BaPtAl2 (space group R3m)
functional: HSE06
DOS within ~0.4 eV of EF: 0.581 states/eV per atom

Li14P2N6O3 (space group P-3), neutral vacancy on the N sublattice (VN), 25-atom simulation cell
functional: r2SCAN0
computed largest gap near EF: 2.115 eV
computed highest occupied to lowest unoccupied eigenvalue gap: 1.830 eV
total spin moment ms of the cell: 1 μB
maximum spin magnetic moment on a single atom: 0.069 μB

A15 Cr3Rh (space group Pm-3n), Ru substituting for Rh, 1 in 8
functional: PBEsol
remark: doubtful: the cells may be in different spin or electronic states, so their differences needn't come from the stated change
substitution energy: 0.07 eV

Cs2NaFeBr6 (space group I4/mmm), Ra substituting for Cs, 1 in 6
functional: AM05+U
remark: not the ground state; doubtful: the cell's symmetry or starting geometry may have kept it from a lower structure
computed largest gap near EF: 0.669 eV
computed highest occupied to lowest unoccupied eigenvalue gap: 0.000 eV

Hf2Si (space group P-62m)
functional: PBEsol
heat of formation: -0.72 eV/atom
observed: Hf2Si (I4/mcm): formation enthalpy = -190 kJ/mol (298 K)

Ni7Zn (space group Fm-3m), neutral vacancy on the Ni sublattice (VNi) (next to 10 Ni and 2 Zn), in the nickel-rich limit, using a cell of 32 atoms
functional: r2SCAN
remark: doubtful
ΔEf: 1.49 eV

CuInSn2 (space group P4/mmm), neutral Sn-on-Cu antisite defect (SnCu), 32-site supercell, all Δμ = 0 relative to the elemental phases
functional: HSE06
remark: doubtful: it includes the strain energy of another functional's geometry
ΔEf: 1.06 eV

BaCu2In (space group R-3m)
functional: BEEF-vdW
DOS within ~0.4 eV of EF: 0.548 states/eV per atom